the F_O defect in a-In-Ga-Zn-O with a cation ratio of In:Ga:Zn = 3:1:1 (on a fourfold O site with Zn (2.00, 2.06 Å) and In (2.12, 2.21 Å) neighbors in the pristine host, Fermi energy at the conduction band edge, with respect to ½F2 and ½O2) was studied in r²SCAN (remark: a learned potential made the glass; not checked against measurements; one site in one model; in a larger cell the conduction band may take its electrons), where its E_form, charge state -1 equals 0.61 eV.

Within RPBE//rev-vdW-DF2, the Ti(CH3)2 adsorbate on the N/Ti-terminated TiN(100) facet (remark: the same calculation in rev-vdW-DF2 missed its lab check) is found to have a ΔEf (vs. Ti(s), CH4(g), H2(g)) of 2.12 eV.